First-principles data

Crystal, Theory, Remark, Lowest hopping diffusion barrier [eV], E_a for exchange with a surface atom [eV]
a single Co adatom on one layer of pseudomorphic Pd on Cu(100), RPBE, "not checked against measurements; the adatom is partly embedded, or the surface buckles under it; probably depends on the cell's size; the added element's arrangement is assumed", 0.498, 0.799